Computed values

We ran HSE06-D3(BJ)//r2SCAN+rVV10 on the reaction InMe3 → InMe2* + Me* (dissociative adsorption) on bare Cu2O(111) (1.24 nm² cell) (remark: the reference surface relaxed to a lower form; the surface rearranged as it relaxed) and found that its calculated HOMO–LUMO gap of the thin slab before reaction (including surface states) is 2.02 eV, its highest occupied level of the slab relative to the vacuum level before the reaction is -5.67 eV, its lowest unoccupied eigenvalue of the slab prior to the step (E_vac = 0) is -3.65 eV, its calculated band gap of the thin slab at the transition state (surface states included) is 2.08 eV and its calculated HOMO–LUMO gap of the thin slab with adsorbed reaction products (including surface states) is 1.95 eV.
We ran HSE06-D3(BJ)//r2SCAN+rVV10 on the etch step H2O2(g) → H2O (near the surface, with no covalent bond to it) + O (on the site's own Si and its neighbour H), with the surface's Si-H parted (the first reaction of H2O2 near the Si-Si back bond of (*Si)(*SiH)2SiH) on Si(110) surface with each topmost Si atom bonded to one H atom (1.25 nm² cell) (remark: its k-points omit Γ, so the gap may be too wide) and found that its calculated HOMO–LUMO gap of the thin slab before the step, including surface states is 2.51 eV, its highest occupied level of the slab relative to the vacuum level before reaction is -5.54 eV, its vacuum-referenced lowest unoccupied eigenvalue of the slab prior to the step is -3.03 eV, its calculated thin-slab band gap including surface states at the transition state is 1.69 eV and its calculated HOMO–LUMO gap of the thin slab with the reaction products adsorbed, including surface states is 2.51 eV.
When the reaction O-BH2* + NH3 → O-BH(NH2)* + H2 (co-reactant's ligand exchange; following O-H* + BH3 → O-BH2* + H2; the grafted B is bonded to one O of the surface) on α-cristobalite SiO2(101) with a single-silanol density of 4.9 nm⁻² (1.63 nm² cell) is calculated with r2SCAN+rVV10, the calculated HOMO–LUMO gap of the thin slab before reaction (including surface states) is 6.13 eV, the calculated band gap of the thin slab at the transition state (surface states included) is 5.84 eV and the calculated E_LUMO − E_HOMO of the thin slab after the step (surface states counted, any volatile product removed) is 6.28 eV.
We ran HSE06-D3(BJ)//r2SCAN+rVV10 on the etch step COF2(g) → COF (on 1 Ga and 1 O) + F (on 2 Zn), with the surface's O-Ga and In-O formed (COF2 breaking its C-F bond) on adsorbate-free amorphous InGaZnO4 (1.16 nm² cell) (remark: one patch of a glass that a learned potential made) and found that its calculated HOMO–LUMO gap of the thin slab before the step, including surface states is 2.99 eV, its highest occupied level of the slab relative to the vacuum level before reaction is -8.03 eV, its vacuum-referenced lowest unoccupied eigenvalue of the slab prior to the step is -5.04 eV and its calculated HOMO–LUMO gap of the thin slab with the reaction products adsorbed, including surface states is 2.74 eV.
We ran r2SCAN+rVV10 on the etch step (*Ge)(*Si)(*SiH)GeH + H2O2(g) → (*Si)(*SiH)GeH(OH) + *Ge(OH) (H2O2 breaking the Ge-Ge back bond) on H-terminated Si0.5Ge0.5(100)-(2×1) with one H per dimer atom (at the Ge that starts bonded to H at 1.54, Si at 2.40, Si at 2.46 and Ge at 2.44 Å, whose 2.44 Å bond breaks, 1.22 nm² cell) (remark: its k-points omit Γ, so the gap may be too wide; one random arrangement of the alloy) and found that its calculated HOMO–LUMO gap of the thin slab before the step, including surface states is 1.68 eV and its calculated post-step slab gap (thin slab, incl. surface states, free of gaseous products) is 1.79 eV.
We ran HSE06-D3(BJ)//r2SCAN+rVV10 on the reaction N-WF3(NH2)2* + NH3 → N-WF2(NH2)3* + HF (co-reactant's ligand exchange; following N-H* + WF6 → N-WF5* + HF and then N-WF5* + NH3 → N-WF4(NH2)* + HF and then N-WF4(NH2)* + NH3 → N-WF3(NH2)2* + HF; the grafted W is bonded to one N of the surface; one surface proton has also moved) on β-Si3N4(0001) with respective NH2 and NH surface densities of 6.0 and 6.0 nm⁻² (1.50 nm² cell) and found that its calculated HOMO–LUMO gap of the thin slab before reaction (including surface states) is 4.23 eV, its highest occupied level of the slab relative to the vacuum level before the reaction is -6.25 eV, its lowest unoccupied eigenvalue of the slab prior to the step (E_vac = 0) is -2.02 eV, its calculated E_LUMO − E_HOMO of the thin slab after the step (surface states counted, any volatile product removed) is 4.33 eV, its energy of the slab's highest occupied state with respect to vacuum after reaction and desorption of any gaseous byproduct is -6.33 eV and its slab LUMO energy relative to vacuum after the reaction step (any gaseous product removed) is -1.99 eV.
When the reaction H2Se(g) → SeH* + H* (dissociative adsorption; SeH goes to the Al atom and H to the As atom) at two bonded surface atoms (bare Al and bare As) on clean (110) surface of AlAs (1.36 nm² cell) is calculated with HSE06-D3(BJ)//r2SCAN+rVV10 (remark: its k-points omit Γ, so the gap may be too wide), the calculated HOMO–LUMO gap of the thin slab before reaction (including surface states) is 2.20 eV, the highest occupied level of the slab relative to the vacuum level before the reaction is -6.00 eV, the lowest unoccupied eigenvalue of the slab prior to the step (E_vac = 0) is -3.80 eV, the calculated band gap of the thin slab at the transition state (surface states included) is 2.26 eV and the calculated HOMO–LUMO gap of the thin slab with adsorbed reaction products (including surface states) is 2.18 eV.
We ran HSE06-D3(BJ)//r2SCAN+rVV10 on the etch step (*Ge)2GeF2 + H(g) → (*Ge)GeHF2 + *Ge• (H• breaking the Ge-Ge back bond; once the site has reacted with 1 F2) on F-terminated Ge(100)-(2×1) (one F per dimer atom) (1.28 nm² cell) (remark: its k-points omit Γ, so the gap may be too wide) and found that its calculated HOMO–LUMO gap of the thin slab before the step, including surface states is 1.75 eV, its highest occupied level of the slab relative to the vacuum level before reaction is -7.62 eV, its vacuum-referenced lowest unoccupied eigenvalue of the slab prior to the step is -5.87 eV and its calculated HOMO–LUMO gap of the thin slab with the reaction products adsorbed, including surface states is 0.91 eV.
We ran HSE06-D3(BJ)//r2SCAN+rVV10 on the reaction SiH3* → SiH2* + H* (decomposition of an adsorbed fragment; the group's H moves to a surface Ga atom that is two bonds from its site, and its Si atom bonds to a surface P atom that is three or more bonds from its site) at two bonded surface atoms (Ga-SiH3 and P-H) on otherwise pristine GaP(110) surface (1.25 nm² cell) (remark: its k-points omit Γ, so the gap may be too wide) and found that its calculated HOMO–LUMO gap of the thin slab before reaction (including surface states) is 2.39 eV, its highest occupied level of the slab relative to the vacuum level before the reaction is -6.05 eV, its lowest unoccupied eigenvalue of the slab prior to the step (E_vac = 0) is -3.65 eV, its calculated band gap of the thin slab at the transition state (surface states included) is 2.33 eV and its calculated HOMO–LUMO gap of the thin slab with adsorbed reaction products (including surface states) is 2.37 eV.
When the etch step (*N)(*O)2SiF + HF(g) + HF(g) → (*N)(*O)SiF2 + *OH + HF(g) (HF breaking the Si-O back bond, with a second HF as the proton's relay) on amorphous Si2N2O surface with 1.7 NH2/nm², 3.4 OH/nm² and 3.4 NH/nm² (at the Si that starts bonded to F at 1.59, O at 1.62, O at 1.62 and N at 1.70 Å, whose 1.62 Å bond breaks, 1.18 nm² cell) is calculated with HSE06-D3(BJ)//r2SCAN+rVV10 (remark: its edge-sharing tetrahedra may be unusually reactive; one patch of a glass that a learned potential made; one site of one small amorphous model; the surface is metastable, as it has a lower form), the calculated post-step slab gap (thin slab, incl. surface states, free of gaseous products) is 5.32 eV, the E_HOMO − E_vac of the slab (after the step, any gaseous product desorbed) is -6.70 eV and the lowest unoccupied energy level of the slab relative to vacuum after the reaction step and removal of any gaseous product is -1.37 eV.
When the reaction SiH2(NEt2)2 → SiH2(NEt2)* + NEt2* (dissociative adsorption) on bare α-Al2O3(0001) (1.37 nm² cell) is calculated with r2SCAN+rVV10, the calculated HOMO–LUMO gap of the thin slab before reaction (including surface states) is 5.36 eV and the calculated HOMO–LUMO gap of the thin slab with adsorbed reaction products (including surface states) is 2.51 eV.